{"compound": "BaMg9Ag2", "space_group": "I4_1/amd, #141", "method": "r2SCAN", "real part of the dielectric function at 633 nm": -16, "imaginary part of the relative permittivity at 633 nm": 19}
{"compound": "Na2DyIO6", "space_group": "P21/c", "method": "HSE06", "remark": "4f levels left out", "calculated direct gap Eg^dir [eV]": 4.66, "calculated band-gap energy (incl. SOC) [eV]": 4.64, "calculated minimum vertical band gap in the presence of SOC [eV]": 4.66}